DFT results

We ran DFT-r2SCAN on K3CoF6 (space group P21/c) and found that its calculated Eg^dir is 2.70 eV.

When BaMgPb (space group P4/nmm) is calculated with DFT-r2SCAN, the ΔEf is -0.65 eV per atom.